In<sub>0.5625</sub>Al<sub>0.4375</sub>P/GaAs<sub>0.5625</sub>P<sub>0.4375</sub> heterostructure, coherently strained to (110)-oriented GaAs / HSE06+SOC / conduction band offset ΔE<sub>c</sub> (positive if lower in In<sub>0.5625</sub>Al<sub>0.4375</sub>P): -0.050 eV